orthorhombic Zr2NiAl (Pmm2) by PBEsol+DMFT -> calculated energy band gap 0.00 eV
hexagonal NbCoSi (P-62m) by HLE17 -> calculated energy band gap 0.00 eV
CrSnO2 (P63/mmc), +1.5% biaxial strain in the (11-20) plane by PBEsol+DMFT -> calculated energy band gap 0.00 eV
PdPtGe (P63mc) by HISS -> calculated energy band gap 0.00 eV
monoclinic Sn2PbSiO8 (C2/m) by HSE06 -> calculated energy band gap 1.95 eV
trigonal BaCaZn2Sn2 (P-3m1) by BEEF-vdW -> calculated energy band gap 0.00 eV
ZrCu2Sn (P63/mmc) by WC -> calculated energy band gap 0.00 eV
BeS (P-3m1), -2% biaxial strain in the (0001) plane by r2SCAN+D3(BJ) -> calculated energy band gap 4.09 eV; vs expt.: unstrained BeS (F-43m): band gap 5.5 eV